Task: estimate the DFT-PBEsol result for tetragonal Bi$_{2}$O$_{2}$Se in I4/mmm (+3.6% biaxial strain in the (110) plane, other dimensions held) (remark: without LO-TO splitting).
Answer: highest Γ-point phonon frequency 422 cm^-1

Task: estimate the rev-vdW-DF2 result for InB7N8 in Cmm2 (at 8 GPa).
Answer: first-shell In bond distance (max.) 1.884 angstrom and dilatation ΔV/V -12.30 %